- ZrTi3V2Si6 (Pm), neutral Si-on-Ti antisite (next to 8 Si and 4 Ti), 24-atom cell: DFT-r2SCAN mean outward shift of the defect site's first shell of neighbours -0.041 Å, largest shift of a host atom 0.200 Å
- monoclinic HgSn2Pb3Te6 (Pm, #6), H_{i}[0], pure-element reservoirs, 24-atom supercell: DFT (LDA) defect formation energy 0.98 eV
- orthorhombic IrWNb6 (Amm2, #38), vanadium substitutional on niobium (site 1 of 4), 1-in-24 replacement: DFT-r2SCAN density of states within about 0.4 eV of the Fermi level 0.705 states/eV per atom
- Zr2Pt2GaAl (Amm2): DFT-r2SCAN density of states within about 0.4 eV of the Fermi level 0.599 states/eV per atom
- triclinic NbS2F2 (P-1, #2), S_{i}[0], 30-atom supercell: r2SCAN+rVV10 computed widest gap near the Fermi level 1.560 eV, computed gap between filled and empty levels 1.560 eV
- cubic AlCoSi (F-43m, #216), Ir_{Co}, 1-in-8 replacement: DFT-r2SCAN lattice constant a 5.492 Å, mean distance from the doped site to its 8 nearest neighbours 2.481 Å, change in volume per atom 2.129 %
- rhombohedral InAuPd(11-20) (R-3m, #166), film thickness 6.6 Å: DFT-HSE06 (remark: doubtful: it includes the strain energy of another functional's geometry) surface energy 0.78 J/m2
- orthorhombic Nb5Ta7 (Cmmm, #65), Mo_{Nb} (site 3 of 3), 1-in-10 replacement: HSEsol density of states within about 0.4 eV of the Fermi level 1.099 states/eV per atom
- rhombohedral ZnAuMgBa (R3m, #160): DFT-PBEsol volume 26.4 Å³/atom
- tetragonal SnPb3Se4(110) (P4/mmm, #123), film thickness 9.1 Å: MACE-MPA-0 (machine-learned potential) surface energy 0.22 J/m2
- HfZrTi3N5 (R3m): TM density of states within about 0.4 eV of the Fermi level 0.386 states/eV per atom
- Mg2NiS3O (Amm2): TPSS (remark: doubtful: it includes the strain energy of another functional's geometry) energy of formation -1.09 eV/atom
- tetragonal YSi3 (I4/mmm, #139), Ca_{Y} (17-fold site), 1-in-8 replacement: DFT-HSE06 density of states within about 0.4 eV of the Fermi level 0.278 states/eV per atom
- monoclinic ordered In0.25Al0.75P0.5As0.5(010) (Cm, #8), film thickness 10.0 Å: mTASK electron affinity 3.77 eV
- orthorhombic Ir4FeCr4 (Imm2, #44): mBEEF (remark: doubtful: it includes the strain energy of another functional's geometry) energy of mixing from Fe5Ir4 and Cr5Ir4 in the I4/mmm structure 46.86 meV/atom
- rhombohedral ZrPbO3 (R-3c, #167): HSE06+BSE median energy of the optical transitions 6.005 eV